Q: What does HSE06 hybrid DFT give for SnCs2BrI3 [Immm, orthorhombic]?
A: The calculated E_gap is 1.37 eV.